DFT results

| formula | space group | case | method | electron effective mass m* [mₑ] |
|---|---|---|---|---|
| MgZn$_{3}$O$_{4}$ | Cm | +0.5% uniaxial strain along [001] | DFT (PBEsol) | 0.20 |
| Ge$_{5}$SiN$_{8}$ | R-3m | - | DFT (PBEsol) | 0.40 |